With r²SCAN, we obtain for Pt3Ag2 intermetallic (space group P-3m1) a 450 nm reflectance of 56 %, a 550 nm reflectance of 64 %, a 633 nm reflectance of 69 % and a 650 nm reflectance of 70 %.